Relaxed structures from a DFT study of B substituting for Si at the metastable form of the coincidence interface of C54 TiSi2(001) with N-terminated TiN(111)

They can include metastable forms and reference structures, such as a clean host or a free molecule. Learned potentials proposed many of the starting structures, and made any amorphous part.

A periodic cell (BN76Si79Ti97), relaxed in r2SCAN with the first 59 atoms held:
253
Lattice="11.873 4.1324 0 2.3153 12.3972 0 0.2345 0.0124 21.0248" pbc="T T T"
Ti 6.356 7.856 17.347
Ti 3.435 8.077 17.347
Ti 5.11 10.427 17.323
Ti 6.681 12.847 17.29
Ti 1.513 0.639 17.364
Ti 5.979 2.877 17.383
Ti 3.102 3.053 17.412
Ti 10.534 5.026 17.408
Ti 7.616 5.262 17.356
Ti 4.733 5.464 17.391
Ti 12.098 7.407 17.391
Ti 9.21 7.651 17.359
Ti 10.799 10.035 17.421
Ti 7.928 10.238 17.39
Ti 2.23 10.663 17.45
Ti 9.538 12.677 17.424
Ti 11.206 15.053 17.409
Ti 1.791 5.681 17.458
Ti 12.423 12.433 17.457
N 4.486 2.087 18.432
N 7.726 6.929 18.438
N 1.609 2.26 18.488
N 6.113 4.529 18.548
N 10.602 6.675 18.456
N 1.984 7.333 18.47
N 6.452 9.472 18.51
N 5.291 12.108 18.544
N 3.703 9.65 18.623
N 10.833 11.763 18.592
N 7.948 11.984 18.611
N 9.711 14.342 18.601
N 14.264 16.41 18.648
N 9.004 4.4 18.669
N 12.093 9.033 18.698
N 9.258 9.31 18.657
N 12.606 14.183 18.709
N 4.814 7.095 19.03
N 3.217 4.712 19.062
Si 6.618 12.36 19.894
Si 4.128 8.533 19.989
Ti 9.077 11.016 20.009
Ti 4.155 11.219 19.973
Si 8.97 5.514 20.142
Si 1.839 1.852 20.22
Ti 4.311 2.91 20.194
Si 4.253 5.746 20.193
Ti 6.744 7.011 20.166
Ti 11.431 7.12 20.215
Si 9.136 8.355 20.225
Si 6.536 9.832 20.239
Si 9.004 14.188 20.235
Ti 11.276 15.274 20.156
Si 6.627 4.293 20.251
Si 11.645 4.557 20.297
Si 11.561 9.672 20.328
Si 11.361 12.067 20.288
Si 13.204 13.62 20.29
Si 1.997 4.238 20.426
Ti 1.834 7.019 20.368
Ti 2.79 9.053 1.198
Si 7.55 11.787 1.223
Ti 5.24 13.234 1.19
Ti 9.936 13.182 1.249
Ti 9.98 4.935 1.3
Ti 5.224 4.975 1.302
Si 5.194 7.685 1.294
Ti 7.579 9.05 1.254
Si 5.211 10.567 1.274
Si 2.767 11.77 1.287
Si 12.343 14.678 1.335
Si 0.545 2.248 1.428
Si 5.27 2.228 1.386
Si 7.554 3.532 1.364
Si 2.883 3.561 1.406
Si 2.909 6.307 1.363
Si 7.677 6.353 1.376
Si 9.942 7.634 1.413
Si 9.966 10.41 1.352
Ti 12.391 9.062 1.458
Si 12.271 11.726 1.501
Si 2.823 7.714 3.417
Ti 5.219 9.089 3.37
Si 2.845 10.452 3.429
Si 7.63 10.475 3.405
Si 5.156 11.835 3.386
Ti 7.576 13.18 3.436
Ti 12.296 13.235 3.448
Ti 0.484 0.784 3.467
Si 2.897 2.163 3.458
Si 5.223 3.549 3.463
Si 9.96 3.546 3.519
Ti 7.621 4.93 3.5
Ti 2.85 4.95 3.496
Si 10.025 6.313 3.517
Si 5.271 6.362 3.468
Si 12.309 7.642 3.544
Si 7.59 7.672 3.474
Ti 9.982 9.058 3.518
Si 9.904 11.793 3.454
Si 9.987 14.59 3.458
Si 12.371 10.442 3.559
Si 4.116 9.823 5.447
Si 6.398 8.394 5.545
Si 13.423 12.388 5.459
Si 4.061 1.48 5.589
Ti 1.707 2.89 5.623
Ti 6.44 2.872 5.6
Si 8.849 4.216 5.638
Si 4.097 4.265 5.575
Si 6.384 5.571 5.623
Ti 4.002 7.095 5.594
Si 8.723 9.752 5.59
Ti 11.116 11.132 5.633
Ti 6.393 11.169 5.551
Si 4.055 12.542 5.558
Si 8.806 12.577 5.643
Si 1.643 5.568 5.663
Si 11.199 5.588 5.678
Ti 8.794 6.975 5.675
Si 11.18 8.413 5.7
Si 11.089 13.838 5.657
Ti 13.546 15.19 5.675
B 2.874 9.004 6.755
Si 1.794 1.468 7.64
Si 3.966 5.593 7.611
Si 6.388 9.693 7.627
Ti 4.058 11.07 7.634
Ti 4.066 2.93 7.715
Ti 1.75 7.027 7.731
Ti 6.346 7.002 7.676
Si 8.518 8.422 7.726
Si 6.487 4.267 7.847
Si 11.372 4.251 7.827
Si 8.879 5.466 7.825
Ti 11.178 7.029 7.82
Si 11.403 9.8 7.802
Ti 8.706 11.088 7.763
Si 6.425 12.537 7.795
Si 11.155 12.509 7.781
Si 8.705 13.873 7.834
Ti 11.165 15.228 7.81
Si 1.687 4.219 7.913
Si 13.493 13.928 8.092
Si 7.928 6.813 9.543
Si 9.729 9.322 9.451
Si 3.425 9.51 9.593
Si 5.818 10.981 9.7
Si 5.404 8.21 9.764
Ti 5.006 5.507 9.892
Ti 3.741 12.842 9.883
Ti 10.399 5.047 10.035
Si 9.411 11.88 10.011
Ti 12.454 12.5 10.038
Ti 6.034 2.842 10.057
Si 3.201 3.112 10.076
Si 1.779 5.771 10.097
Si 12.082 7.43 10.151
Si 11.2 15.069 10.296
N 6.233 9.524 10.822
N 1.669 2.429 10.915
N 3.17 4.765 10.905
N 4.434 2.235 11.147
N 4.885 7.133 11.148
N 12.357 9.01 11.051
N 10.85 11.767 11.086
N 5.204 12.074 11.076
N 11.849 4.129 11.159
N 9.005 4.222 11.237
N 6.12 4.505 11.179
N 10.751 6.718 11.19
N 7.786 6.915 11.236
N 1.889 7.251 11.173
N 9.412 9.286 11.171
N 8.158 11.933 11.229
N 12.452 14.129 11.228
N 9.758 14.37 11.196
N 3.47 9.728 11.316
Ti 3.062 1.367 12.345
Ti 7.862 8.612 12.284
Ti 6.6 11.207 12.314
Ti 7.479 3.66 12.445
Ti 9.163 5.977 12.382
Ti 6.254 6.164 12.381
Ti 3.316 6.456 12.373
Ti 10.714 8.348 12.408
Ti 4.931 8.792 12.404
Ti 2.015 8.991 12.395
Ti 12.24 10.755 12.421
Ti 3.658 11.404 12.366
Ti 8.17 13.598 12.357
Ti 12.769 15.748 12.442
Ti 4.613 3.844 12.474
Ti 1.757 4.034 12.506
Ti 12.029 5.736 12.475
Ti 9.479 10.956 12.452
Ti 10.986 13.377 12.498
N 1.528 0.669 13.63
N 5.992 2.869 13.646
N 3.113 3.058 13.642
N 4.722 5.493 13.639
N 1.836 5.686 13.648
N 9.221 7.653 13.613
N 6.348 7.864 13.595
N 3.434 8.06 13.639
N 7.936 10.233 13.6
N 5.075 10.454 13.596
N 6.692 12.854 13.607
N 10.524 5.034 13.656
N 7.643 5.27 13.666
N 12.127 7.436 13.653
N 10.828 10.014 13.686
N 2.199 10.652 13.675
N 12.417 12.4 13.67
N 9.548 12.645 13.685
N 11.201 15.043 13.699
Ti 7.715 6.923 14.845
Ti 8.062 11.907 14.833
Ti 5.175 12.11 14.831
Ti 4.482 2.163 14.864
Ti 1.626 2.354 14.889
Ti 9.022 4.305 14.901
Ti 6.112 4.532 14.93
Ti 3.241 4.745 14.915
Ti 10.635 6.704 14.895
Ti 4.846 7.105 14.866
Ti 1.954 7.303 14.929
Ti 12.22 9.088 14.91
Ti 9.331 9.318 14.87
Ti 6.454 9.514 14.867
Ti 3.572 9.722 14.876
Ti 12.574 14.063 14.936
Ti 9.686 14.32 14.92
Ti 14.194 16.467 14.928
Ti 10.951 11.689 14.965
N 2.994 1.407 16.102
N 7.51 3.581 16.144
N 12.008 5.742 16.136
N 9.127 5.976 16.133
N 6.214 6.185 16.135
N 10.719 8.386 16.143
N 7.825 8.579 16.103
N 4.96 8.77 16.092
N 6.575 11.173 16.068
N 3.708 11.374 16.14
N 8.182 13.595 16.106
N 4.6 3.81 16.152
N 1.735 4.021 16.16
N 3.335 6.39 16.172
N 2.07 8.993 16.168
N 12.324 10.75 16.198
N 9.422 10.986 16.169
N 11.056 13.376 16.178
N 12.711 15.739 16.171

A periodic cell (BN76Si79Ti97), relaxed in r2SCAN with the first 59 atoms held:
253
Lattice="11.873 4.1324 0 2.3153 12.3972 0 0.2345 0.0124 21.0248" pbc="T T T"
Ti 6.356 7.856 17.347
Ti 3.435 8.077 17.347
Ti 5.11 10.427 17.323
Ti 6.681 12.847 17.29
Ti 1.513 0.639 17.364
Ti 5.979 2.877 17.383
Ti 3.102 3.053 17.412
Ti 10.534 5.026 17.408
Ti 7.616 5.262 17.356
Ti 4.733 5.464 17.391
Ti 12.098 7.407 17.391
Ti 9.21 7.651 17.359
Ti 10.799 10.035 17.421
Ti 7.928 10.238 17.39
Ti 2.23 10.663 17.45
Ti 9.538 12.677 17.424
Ti 11.206 15.053 17.409
Ti 1.791 5.681 17.458
Ti 12.423 12.433 17.457
N 4.486 2.087 18.432
N 7.726 6.929 18.438
N 1.609 2.26 18.488
N 6.113 4.529 18.548
N 10.602 6.675 18.456
N 1.984 7.333 18.47
N 6.452 9.472 18.51
N 5.291 12.108 18.544
N 3.703 9.65 18.623
N 10.833 11.763 18.592
N 7.948 11.984 18.611
N 9.711 14.342 18.601
N 14.264 16.41 18.648
N 9.004 4.4 18.669
N 12.093 9.033 18.698
N 9.258 9.31 18.657
N 12.606 14.183 18.709
N 4.814 7.095 19.03
N 3.217 4.712 19.062
Si 6.618 12.36 19.894
Si 4.128 8.533 19.989
Ti 9.077 11.016 20.009
Ti 4.155 11.219 19.973
Si 8.97 5.514 20.142
Si 1.839 1.852 20.22
Ti 4.311 2.91 20.194
Si 4.253 5.746 20.193
Ti 6.744 7.011 20.166
Ti 11.431 7.12 20.215
Si 9.136 8.355 20.225
Si 6.536 9.832 20.239
Si 9.004 14.188 20.235
Ti 11.276 15.274 20.156
Si 6.627 4.293 20.251
Si 11.645 4.557 20.297
Si 11.561 9.672 20.328
Si 11.361 12.067 20.288
Si 13.204 13.62 20.29
Si 1.997 4.238 20.426
Ti 1.834 7.019 20.368
Ti 2.786 9.047 1.215
Si 7.546 11.781 1.223
Ti 5.237 13.226 1.194
Ti 9.975 4.925 1.301
Ti 5.22 4.968 1.3
Si 5.19 7.69 1.315
Ti 7.577 9.045 1.254
Si 5.207 10.552 1.288
Si 2.757 11.756 1.301
Ti 9.929 13.175 1.251
Si 0.545 2.24 1.434
Si 5.265 2.222 1.389
Si 7.551 3.52 1.371
Si 2.878 3.56 1.409
Si 2.908 6.318 1.38
Si 7.672 6.347 1.378
Si 9.942 7.625 1.411
Si 9.967 10.41 1.354
Si 12.336 14.654 1.356
Ti 12.389 9.062 1.463
Si 12.272 11.739 1.513
Ti 5.197 9.092 3.419
Si 7.614 10.464 3.402
Si 5.134 11.82 3.397
Ti 7.565 13.171 3.436
Ti 0.476 0.773 3.485
Si 2.888 2.15 3.464
Si 5.21 3.542 3.47
Si 9.946 3.54 3.521
Ti 2.849 4.945 3.506
Ti 7.614 4.924 3.506
Si 10.021 6.306 3.515
Si 5.269 6.352 3.456
Si 12.312 7.64 3.548
Si 2.788 7.702 3.462
Si 7.584 7.669 3.474
Ti 9.98 9.05 3.514
Si 2.865 10.455 3.473
Si 9.907 11.79 3.458
Ti 12.312 13.219 3.507
Si 9.988 14.575 3.47
Si 12.378 10.457 3.57
Si 6.415 8.398 5.548
Ti 6.372 11.153 5.54
Si 4.043 1.465 5.588
Ti 1.694 2.866 5.631
Ti 6.423 2.861 5.606
Si 8.832 4.214 5.642
Si 4.09 4.258 5.594
Si 6.359 5.568 5.63
Ti 4.027 7.017 5.587
Si 3.978 9.695 5.614
Si 8.718 9.761 5.576
Ti 11.109 11.125 5.64
Si 4.042 12.499 5.589
Si 8.791 12.565 5.636
Si 1.629 5.57 5.658
Si 11.187 5.576 5.692
Ti 8.787 6.973 5.665
Si 1.671 8.399 5.658
Si 11.168 8.391 5.693
Si 11.085 13.822 5.676
Ti 13.513 15.224 5.683
Si 3.911 5.577 7.644
Si 6.385 9.744 7.611
Si 1.759 1.457 7.653
Ti 4.048 2.893 7.725
Ti 6.32 7.017 7.692
Si 8.513 8.429 7.698
Si 11.323 4.213 7.838
Si 8.821 5.475 7.837
Ti 1.657 6.94 7.76
Ti 11.147 7.013 7.824
Si 11.341 9.746 7.788
Ti 4.049 11.057 7.763
Ti 8.712 11.085 7.762
Si 6.418 12.519 7.796
Si 11.123 12.491 7.804
Si 8.7 13.867 7.833
Ti 11.134 15.227 7.813
Si 1.644 4.197 7.923
Si 6.471 4.261 7.853
Si 3.961 8.366 7.884
Si 13.561 13.793 7.929
Si 7.941 6.87 9.54
Si 9.688 9.312 9.462
B 3.532 10.157 9.739
Si 5.813 10.982 9.714
Si 5.609 8.13 9.801
Ti 4.975 5.466 9.899
Ti 3.74 12.828 9.886
Ti 10.39 5.05 10.036
Si 9.425 11.882 10.003
Ti 12.44 12.517 10.026
Ti 6.026 2.836 10.058
Si 3.192 3.098 10.083
Si 1.772 5.775 10.099
Si 12.086 7.429 10.155
Si 11.194 15.071 10.288
N 6.252 9.517 10.789
N 1.663 2.431 10.934
N 3.163 4.758 10.917
N 4.892 7.143 11.105
N 1.879 7.26 11.149
N 12.352 9.008 11.059
N 3.47 9.728 11.069
N 10.863 11.775 11.079
N 5.234 12.088 11.081
N 4.433 2.232 11.158
N 11.832 4.146 11.162
N 9 4.226 11.235
N 6.114 4.499 11.18
N 10.749 6.725 11.191
N 7.79 6.918 11.238
N 9.411 9.288 11.185
N 8.17 11.936 11.225
N 12.46 14.136 11.209
N 9.759 14.373 11.198
Ti 3.059 1.355 12.348
Ti 7.861 8.615 12.303
Ti 2.054 9.008 12.339
Ti 6.615 11.212 12.32
Ti 3.655 11.41 12.33
Ti 7.481 3.661 12.443
Ti 9.161 5.982 12.387
Ti 6.254 6.167 12.382
Ti 3.323 6.46 12.352
Ti 10.72 8.35 12.41
Ti 4.92 8.806 12.36
Ti 12.256 10.758 12.427
Ti 9.486 10.96 12.449
Ti 8.175 13.599 12.359
Ti 12.769 15.749 12.434
Ti 4.614 3.841 12.479
Ti 1.758 4.033 12.507
Ti 12.031 5.733 12.472
Ti 10.999 13.382 12.498
N 1.529 0.664 13.627
N 5.993 2.87 13.648
N 3.113 3.058 13.645
N 4.721 5.497 13.632
N 1.843 5.694 13.64
N 9.222 7.655 13.617
N 6.341 7.873 13.579
N 3.437 8.073 13.606
N 7.942 10.237 13.602
N 5.072 10.455 13.573
N 2.209 10.65 13.648
N 12.433 12.411 13.648
N 6.696 12.854 13.607
N 10.525 5.035 13.655
N 7.64 5.273 13.664
N 12.128 7.436 13.655
N 10.835 10.02 13.683
N 9.556 12.648 13.682
N 11.205 15.046 13.695
Ti 7.714 6.925 14.843
Ti 4.841 7.12 14.841
Ti 8.068 11.908 14.833
Ti 5.176 12.103 14.821
Ti 4.484 2.164 14.868
Ti 1.627 2.356 14.892
Ti 9.02 4.306 14.899
Ti 6.111 4.535 14.929
Ti 3.241 4.754 14.91
Ti 10.637 6.706 14.9
Ti 1.959 7.315 14.909
Ti 12.223 9.093 14.909
Ti 9.335 9.321 14.868
Ti 6.452 9.514 14.859
Ti 3.576 9.724 14.86
Ti 12.586 14.065 14.92
Ti 9.689 14.322 14.918
Ti 14.2 16.462 14.911
Ti 10.957 11.693 14.964
N 2.995 1.404 16.1
N 7.51 3.584 16.144
N 12.009 5.738 16.134
N 9.124 5.978 16.131
N 6.209 6.19 16.13
N 10.721 8.388 16.143
N 7.825 8.582 16.1
N 4.96 8.773 16.085
N 6.576 11.173 16.066
N 3.709 11.373 16.134
N 8.184 13.595 16.107
N 4.599 3.813 16.151
N 1.736 4.021 16.159
N 3.337 6.396 16.166
N 2.074 8.996 16.16
N 12.331 10.755 16.193
N 9.427 10.988 16.167
N 11.063 13.379 16.174
N 12.713 15.74 16.167

A periodic cell (BN76Si79Ti97), relaxed in r2SCAN with the first 59 atoms held:
253
Lattice="11.873 4.1324 0 2.3153 12.3972 0 0.2345 0.0124 21.0248" pbc="T T T"
Ti 6.356 7.856 17.347
Ti 3.435 8.077 17.347
Ti 5.11 10.427 17.323
Ti 6.681 12.847 17.29
Ti 1.513 0.639 17.364
Ti 5.979 2.877 17.383
Ti 3.102 3.053 17.412
Ti 10.534 5.026 17.408
Ti 7.616 5.262 17.356
Ti 4.733 5.464 17.391
Ti 12.098 7.407 17.391
Ti 9.21 7.651 17.359
Ti 10.799 10.035 17.421
Ti 7.928 10.238 17.39
Ti 2.23 10.663 17.45
Ti 9.538 12.677 17.424
Ti 11.206 15.053 17.409
Ti 1.791 5.681 17.458
Ti 12.423 12.433 17.457
N 4.486 2.087 18.432
N 7.726 6.929 18.438
N 1.609 2.26 18.488
N 6.113 4.529 18.548
N 10.602 6.675 18.456
N 1.984 7.333 18.47
N 6.452 9.472 18.51
N 5.291 12.108 18.544
N 3.703 9.65 18.623
N 10.833 11.763 18.592
N 7.948 11.984 18.611
N 9.711 14.342 18.601
N 14.264 16.41 18.648
N 9.004 4.4 18.669
N 12.093 9.033 18.698
N 9.258 9.31 18.657
N 12.606 14.183 18.709
N 4.814 7.095 19.03
N 3.217 4.712 19.062
Si 6.618 12.36 19.894
Si 4.128 8.533 19.989
Ti 9.077 11.016 20.009
Ti 4.155 11.219 19.973
Si 8.97 5.514 20.142
Si 1.839 1.852 20.22
Ti 4.311 2.91 20.194
Si 4.253 5.746 20.193
Ti 6.744 7.011 20.166
Ti 11.431 7.12 20.215
Si 9.136 8.355 20.225
Si 6.536 9.832 20.239
Si 9.004 14.188 20.235
Ti 11.276 15.274 20.156
Si 6.627 4.293 20.251
Si 11.645 4.557 20.297
Si 11.561 9.672 20.328
Si 11.361 12.067 20.288
Si 13.204 13.62 20.29
Si 1.997 4.238 20.426
Ti 1.834 7.019 20.368
Ti 2.794 9.048 1.211
Si 7.553 11.779 1.232
Ti 5.244 13.229 1.193
Ti 9.983 4.933 1.302
Ti 5.228 4.972 1.302
Si 5.198 7.691 1.313
Ti 7.585 9.049 1.257
Si 5.211 10.554 1.284
Si 2.768 11.757 1.292
Ti 9.936 13.178 1.252
Si 5.271 2.225 1.39
Si 0.549 2.252 1.428
Si 7.559 3.523 1.369
Si 2.885 3.566 1.409
Si 2.915 6.321 1.377
Si 7.68 6.353 1.378
Si 9.949 7.635 1.419
Si 9.975 10.414 1.359
Si 12.342 14.658 1.354
Ti 12.397 9.069 1.464
Si 12.278 11.742 1.516
Ti 5.229 9.091 3.411
Si 7.652 10.466 3.415
Si 5.168 11.822 3.39
Ti 7.59 13.174 3.443
Ti 0.492 0.778 3.462
Si 2.906 2.158 3.459
Si 5.231 3.548 3.468
Si 9.96 3.546 3.516
Ti 7.63 4.925 3.503
Ti 2.867 4.951 3.506
Si 10.026 6.315 3.525
Si 5.292 6.358 3.46
Si 12.328 7.646 3.547
Si 2.813 7.704 3.459
Si 7.615 7.666 3.482
Ti 9.996 9.061 3.529
Si 2.883 10.455 3.451
Si 9.927 11.79 3.47
Ti 12.336 13.223 3.507
Si 10.003 14.573 3.469
Si 12.395 10.461 3.576
Si 6.47 8.404 5.547
Ti 6.403 11.151 5.545
Si 4.072 12.536 5.547
Si 4.077 1.474 5.586
Ti 1.718 2.883 5.633
Ti 6.444 2.864 5.598
Si 8.853 4.224 5.642
Si 4.116 4.267 5.589
Si 6.392 5.577 5.632
Ti 4.052 7.03 5.598
Si 4.006 9.712 5.561
Si 8.743 9.741 5.644
Si 1.652 5.576 5.667
Si 11.207 5.574 5.664
Ti 8.816 6.996 5.707
Si 1.706 8.389 5.65
Si 11.205 8.404 5.688
Ti 11.139 11.124 5.657
Si 8.811 12.546 5.661
Si 11.088 13.821 5.668
Ti 13.537 15.236 5.656
Si 1.8 1.462 7.641
Si 3.935 5.57 7.643
Si 6.45 9.711 7.612
Ti 4.113 11.111 7.643
Ti 4.08 2.895 7.719
Ti 6.388 7.018 7.69
Si 11.363 4.212 7.823
Si 6.471 4.259 7.846
Si 8.846 5.473 7.837
Ti 1.648 6.937 7.765
Ti 11.21 6.964 7.78
Si 4.096 8.347 7.835
Si 11.237 9.691 7.83
Ti 8.75 11.053 7.844
Si 6.467 12.534 7.789
Si 11.104 12.49 7.822
Si 8.723 13.88 7.826
Ti 11.122 15.232 7.808
Si 1.677 4.212 7.936
Si 8.763 8.462 7.931
Si 13.392 13.812 7.854
Si 3.223 9.773 9.525
Si 8.005 6.862 9.551
B 9.262 9.625 9.669
Si 5.836 10.991 9.687
Si 5.654 8.1 9.81
Ti 4.979 5.458 9.901
Ti 3.736 12.823 9.867
Ti 10.39 5.042 10.017
Si 9.437 11.798 10.039
Ti 12.442 12.509 10.035
Ti 6.028 2.833 10.062
Si 3.189 3.101 10.073
Si 1.757 5.764 10.089
Si 12.1 7.426 10.13
Si 11.188 15.069 10.29
N 6.227 9.514 10.781
N 1.661 2.425 10.925
N 3.163 4.756 10.913
N 12.341 9.005 11.039
N 4.901 7.13 11.108
N 9.362 9.33 11.055
N 10.865 11.768 11.115
N 5.21 12.064 11.065
N 4.429 2.229 11.151
N 11.838 4.127 11.152
N 9.001 4.226 11.231
N 6.114 4.495 11.184
N 10.742 6.733 11.154
N 7.785 6.924 11.243
N 1.88 7.25 11.162
N 3.47 9.687 11.232
N 8.164 11.949 11.241
N 12.448 14.136 11.226
N 9.755 14.373 11.204
Ti 3.052 1.359 12.342
Ti 10.682 8.379 12.338
Ti 7.862 8.619 12.303
Ti 6.598 11.213 12.313
Ti 3.653 11.395 12.345
Ti 7.481 3.66 12.446
Ti 9.162 5.984 12.376
Ti 6.258 6.161 12.385
Ti 3.312 6.454 12.355
Ti 4.918 8.795 12.371
Ti 2.014 8.984 12.383
Ti 12.241 10.752 12.417
Ti 8.168 13.596 12.361
Ti 12.765 15.749 12.438
Ti 4.609 3.837 12.478
Ti 1.745 4.032 12.498
Ti 12.023 5.737 12.453
Ti 9.474 10.973 12.475
Ti 10.987 13.381 12.498
N 1.519 0.667 13.618
N 5.99 2.872 13.649
N 3.105 3.058 13.638
N 10.522 5.039 13.649
N 4.719 5.493 13.631
N 1.835 5.687 13.64
N 12.11 7.443 13.629
N 9.219 7.662 13.599
N 6.341 7.868 13.585
N 3.433 8.061 13.624
N 7.931 10.24 13.605
N 5.069 10.45 13.58
N 6.688 12.854 13.607
N 7.642 5.274 13.664
N 10.823 10.013 13.676
N 2.2 10.649 13.659
N 12.417 12.401 13.665
N 9.547 12.65 13.693
N 11.2 15.045 13.7
Ti 7.715 6.928 14.835
Ti 8.059 11.907 14.839
Ti 5.168 12.107 14.821
Ti 4.477 2.165 14.866
Ti 1.624 2.353 14.886
Ti 9.02 4.31 14.898
Ti 6.11 4.534 14.93
Ti 3.236 4.747 14.908
Ti 10.631 6.714 14.881
Ti 4.843 7.108 14.856
Ti 1.953 7.304 14.923
Ti 12.212 9.09 14.898
Ti 9.331 9.319 14.868
Ti 6.448 9.514 14.862
Ti 3.572 9.721 14.866
Ti 12.579 14.066 14.932
Ti 9.684 14.323 14.921
Ti 14.193 16.469 14.916
Ti 10.952 11.69 14.96
N 2.99 1.405 16.098
N 7.51 3.584 16.144
N 12.003 5.744 16.129
N 9.126 5.98 16.13
N 6.213 6.189 16.132
N 10.718 8.387 16.14
N 7.824 8.582 16.1
N 4.959 8.771 16.088
N 6.571 11.174 16.067
N 3.705 11.373 16.135
N 8.181 13.597 16.107
N 4.598 3.812 16.151
N 1.73 4.021 16.153
N 3.335 6.391 16.168
N 2.071 8.993 16.163
N 12.325 10.75 16.195
N 9.422 10.987 16.168
N 11.057 13.377 16.177
N 12.711 15.742 16.169
